LiLuS2 (R-3m, #166), under biaxial strain of -1.5% in the (0001) plane by TM -> mean electron effective mass 0.41 m_e